Calculated properties

Task: estimate the r2SCAN meta-GGA result for an additional zinc atom in the amorphous MgAl2O4 matrix (total cell charge 0, mean over cells of the lowest-energy site) (remark: not checked against measurements; a learned potential made the glass).
Answer: solution energy (against bulk Zn) 2.03 eV and solution energy (against a free Zn atom) 0.56 eV

Task: estimate the optB86b-vdW on r²SCAN geometries result for Ga on Cu's site in CuAl2 (I4/mcm) (remark: not checked against measurements).
Answer: solution energy (against bulk Ga and bulk Cu) 0.67 eV

Task: estimate the DD-PBE0 on r²SCAN geometries result for an additional ruthenium atom in the amorphous Hf2Si2O5N2 matrix (-1 charge state, Fermi level at the middle of the gap, averaged over supercells using the most stable site in each) (remark: not checked against measurements; a learned potential made the glass).
Answer: solution energy (against a free Ru atom) -1.84 eV

Q: What does optB86b-vdW on r²SCAN geometries give for a Cu interstitial defect in Hf (#194) (remark: not checked against measurements)?
A: The solution energy (against bulk Cu) is 2.16 eV.

Task: estimate the RPBE on r²SCAN geometries result for a Mn dopant on a Ti site in N1 Ti1 (#225) (chemical-potential range limited by precipitation of the pure elements or by vacancies forming spontaneously, without other compounds as competing phases) (remark: not checked against measurements).
Answer: solution energy (Ti-rich, Mn from bulk Mn) 2.08 eV and solution energy (N-rich, Mn from bulk Mn) 0.32 eV

Q: What does r²SCAN+rVV10 on r²SCAN geometries give for an additional molybdenum atom in the amorphous Zr2Al2O7 matrix (+6 charge state, Fermi level at the middle of the gap, averaged over supercells using the most stable site in each) (remark: not checked against measurements; a learned potential made the glass)?
A: The solution energy (against bulk Mo) is 3.85 eV and the solution energy (against a free Mo atom) is -2.14 eV.

Q: What does rev-vdW-DF2 on r²SCAN+rVV10 geometries give for one H2O molecule in Si28B6P4O75 glass (a borophosphosilicate with Si, B and P in the atomic proportions 14:3:2) (most favorable site in one cell, center to nearest glass atom 1.93 Å before insertion, shortest contact after insertion 1.44 Å for H–O) (remark: not checked against measurements; the glass is a bond-switching model)?
A: The solution energy (from the free gas, negative if bound) is -0.54 eV.

Q: What does RPBE on rescaled r²SCAN geometries give for a Cl interstitial defect in Ta (#229) (most favorable position, Cl 6-fold coordinated by Ta, with respect to Cl in gaseous Cl2) (remark: not checked against measurements)?
A: The solution energy (without zero-point energy) is 2.12 eV and the solution energy (with zero-point energy from r2SCAN) is 2.17 eV.

Q: What does rev-vdW-DF2 on r²SCAN+rVV10 geometries give for one Ar atom in vitreous Si2N2O (most favorable site in one cell, center to nearest glass atom 2.42 Å before insertion, shortest contact after insertion 2.61 Å for Ar–O) (remark: not checked against measurements; a learned potential made the glass)?
A: The solution energy (from the free gas, negative if bound) is 1.00 eV.

Task: estimate the PBEsol on r²SCAN geometries result for an additional zinc atom in the amorphous SiO2 matrix (+1 charge state, Fermi level at the middle of the gap, averaged over supercells using the most stable site in each) (remark: not checked against measurements; a learned potential made the glass).
Answer: solution energy (against bulk Zn) 2.34 eV and solution energy (against a free Zn atom) 0.76 eV

Q: What does PBEsol on rescaled r²SCAN geometries give for a N interstitial defect in Al (#225) (most favorable position, N 4-fold coordinated by Al, with respect to N in gaseous N2) (remark: the same calculation in r2SCAN missed its lab check on heats of solution)?
A: The solution energy (without zero-point energy) is -0.87 eV and the solution energy (with zero-point energy from r2SCAN) is -0.84 eV.

Q: What does PBEsol on r²SCAN geometries give for a Ru dopant on a Ti site in Al3 Ti1 (#139) (remark: not checked against measurements)?
A: The solution energy (against bulk Ru and bulk Ti) is 0.17 eV.